Simulation summary

SiO2 on Si(001), Si atom (bonded to 3 Si at 2.31 to 2.34 Å and 1 In at 2.52 Å; bonded to the added In; 5.2 Å into the Si from the interface) at In on Si's site with added H (charge 0; 3.2 Å into the Si from the interface) in a stack by HSE06 (remark: one small model of the interface) -> Si IAO charge (ground state) -0.10 e